CsBeCl3 (cesium beryllium chloride) in C2/m, No. 12, substitutional selenium on the chlorine site (SeCl) (3-fold site), 1 in 18
functional: r2SCAN
total spin magnetic moment of the cell: 1.001 μ_B
max. atomic spin moment m_s: 0.530 μ_B

stannite Cu2HgSnTe4, substitutional iron on the copper site (FeCu), 1 in 8
functional: r²SCAN+rVV10
remark: doubtful: the moment doesn't fit the electron count, so bands are partly filled on this k-mesh
total spin magnetic moment of the cell: 3.332 μ_B
max. atomic spin moment m_s: 3.108 μ_B